First-principles data

1. TiTaGeSi3 (space group C222), -3% biaxial strain in the (010) plane: r2SCAN electronic DOS in a window of about ±0.4 eV centered on the Fermi energy 0.270 states/eV per atom, energy relative to the unstrained structure 43.12 meV per atom, direction-averaged in-plane stress σ_ip (positive for tension) -16.54 GPa
2. HfTa2W4N7 (space group C2/m), on the lattice of HfTa2Nb4N7: PBE electronic DOS in a window of about ±0.4 eV centered on the Fermi energy 0.306 states/eV per atom
3. NiPtAg2Cu4 (space group P4/mmm), -2.4% biaxial strain in the (001) plane: r2SCAN electronic DOS in a window of about ±0.4 eV centered on the Fermi energy 0.368 states/eV per atom
4. Fe3NiB2 (space group Cmcm), +2% biaxial strain in the (001) plane, other dimensions held: LDA electronic DOS in a window of about ±0.4 eV centered on the Fermi energy 0.700 states/eV per atom, spin polarization near E_F -28.27 %, largest atomic spin magnetic moment 2.322 Bohr magnetons
5. LuVIn (space group Fmm2), +1.5% biaxial strain in the (010) plane: r2SCAN electronic DOS in a window of about ±0.4 eV centered on the Fermi energy 0.510 states/eV per atom, largest atomic spin magnetic moment 2.629 Bohr magnetons
6. CuSn2ZnO4 (space group P4/nmm): LDA (remark: doubtful) electronic DOS in a window of about ±0.4 eV centered on the Fermi energy 0.210 states/eV per atom
7. TaWMo2Se8 (space group P3m1), -1% biaxial strain in the (0001) plane: GFN1-xTB (tight binding) electronic DOS in a window of about ±0.4 eV centered on the Fermi energy 0.291 states/eV per atom, energy relative to the unstrained structure 2.079 meV per atom, direction-averaged in-plane stress σ_ip (positive for tension) -1.761 GPa
8. Ba3ZrRu2O9 (space group P6_3/mmc), -2.4% biaxial strain in the (0001) plane: PBEsol electronic DOS in a window of about ±0.4 eV centered on the Fermi energy 0.429 states/eV per atom, direction-averaged in-plane stress σ_ip (positive for tension) -6.877 GPa